Calculated properties

## Rh3CuGa4 in C2/m, Ir substituting for Rh (12-fold site), 1 in 12
r²SCAN results
substitution energy: 0.47 eV

## FeAuZn in P4/nmm, Mo substituting for Fe, 1 in 8
PBEsol results
substitution energy: 0.17 eV

## CsCl-type ruthenium monosilicide, Hf-on-Ru substitution, sublattice concentration 1/16
PBEsol results
substitution energy: 2.49 eV

## Fe3Sr2O3Se2 in Pbam, Sb-on-Se substitution, sublattice concentration 1/8
MS1 results
remark: doubtful: it includes the strain energy of another functional's geometry
substitution energy: 2.00 eV

## ordered Hf0.5Zr0.5NbN2 in P-1, O-on-N substitution (next to 1 Hf, 3 Nb and 2 Zr), sublattice concentration 1/16
HSE06 results
substitution energy: -1.24 eV

## Al2Co3Mo3 in R32, Si-on-Al substitution, sublattice concentration 1/8
PBEsol results
substitution energy: -0.05 eV

## ordered In0.25Al0.75P0.75Sb0.25 in R3m, Zn-on-Al substitution (next to 4 P), sublattice concentration 1/12
SevenNet-l3i5 (machine-learned potential) results
substitution energy: 0.68 eV

## NiVP in P-62m, O-on-P substitution (3-fold site), sublattice concentration 1/9
PBEsol results
substitution energy: 1.60 eV

## K2BaThS4 in P2/m, Cl substituting for S (next to 2 Ba, 3 K and 1 Th), 1 in 16
HSE06 results
remark: doubtful: it includes the strain energy of another functional's geometry
substitution energy: 0.39 eV

## barium nickelate in P63mc, Rb-on-Ba substitution, sublattice concentration 1/6
HSE06 results
remark: doubtful: it includes the strain energy of another functional's geometry
substitution energy: 5.89 eV

## CoMnV6 in P4/mmm, Ga-on-Co substitution, sublattice concentration 1/4
r²SCAN results
substitution energy: 0.19 eV

## anticotunnite magnesium silicide, Cd-on-Mg substitution (13-fold site), sublattice concentration 1/32
HSE06 results
remark: doubtful: it includes the strain energy of another functional's geometry
substitution energy: 0.67 eV

## beta-iron disilicide, Ir-on-Si substitution (site 2 of 2), sublattice concentration 1/16
optB88-vdW results
remark: doubtful: it includes the strain energy of another functional's geometry
substitution energy: 1.63 eV

## Al2PtRu in P4/mmm, Au-on-Pt substitution, sublattice concentration 1/8
r2SCAN+rVV10 results
substitution energy: 1.80 eV

## bixbyite In2O3 in Ia-3, Y substituting for In (site 2 of 2), 1 in 16
SevenNet-0 (machine-learned potential) results
substitution energy: -4.77 eV

## Ag4Hg3Sn2Se9 in P1, In substituting for Hg (site 1 of 3), 1 in 6
PET-OMAD-S (machine-learned potential) results
substitution energy: -0.85 eV

## CuCoTi2 in Fm-3m, Zn-on-Cu substitution, sublattice concentration 1/8
AM05 results
remark: doubtful: it includes the strain energy of another functional's geometry
substitution energy: -0.08 eV

## IrPTe in Pca21, Se substituting for P, 1 in 8
PBEsol results
substitution energy: 1.10 eV

## rutile vanadium dioxide, H-on-O substitution, sublattice concentration 1/16
LDA results
remark: doubtful: it includes the strain energy of another functional's geometry
substitution energy: 3.88 eV

## Li2O in Fm-3m, Sb substituting for Li, 1 in 16
BEEF-vdW results
remark: doubtful: it includes the strain energy of another functional's geometry
substitution energy: 6.00 eV

## Pd2LaSrAs2 in P-3m1, Ba-on-Sr substitution, sublattice concentration 1/4
r²SCAN results
substitution energy: 0.09 eV

## Cu2UAs2 in P-3m1, P-on-As substitution, sublattice concentration 1/18
OFR2 results
remark: doubtful: it includes the strain energy of another functional's geometry
substitution energy: -0.41 eV

## Ga2SbBi in P-4m2, P-on-Bi substitution, sublattice concentration 1/8
PET-OMAD-S (machine-learned potential) results
substitution energy: -0.61 eV

## ZnNi5P in P4/mmm, C-on-P substitution, sublattice concentration 1/4
r2SCAN+SOC results
remark: doubtful: it includes the strain energy of another functional's geometry
substitution energy: 2.97 eV